{"compound": "Ti4Co3IrP4", "space_group": "P-43m", "system": "on the lattice of Ti4Co3IrAs4", "method": "DFT-HSE06", "remark": "doubtful: two programs disagree under PBEsol", "extinction coefficient at 589 nm": 0.010}